DFT results

At the r²SCAN level, W2Ti3B4C3 (space group #187) shows a calculated density of 8.58 g cm⁻³, a decomposition energy (negative if stable) of 133 meV/atom, a cohesive energy per atom of 7.12 eV/atom and a Fermi-level density of states of 0.33 per eV per atom. According to r²SCAN+rVV10, Sn4O9P2 (space group #121) has a relative mass loss Δm/m0 for the first O2 release step of 2.4 %. At the r²SCAN level, CaSn2Se4F2 (space group Aea2) shows a magnetic moment per atom of 0.00 μB per atom. At the HSE06 with spin-orbit coupling level, MoCsO3F (space group #100) shows an Eg,dir − Eg (HSE06+SOC) of 0.00 eV and a decrease in the HSE06 bandgap on including SOC of 0.00 eV.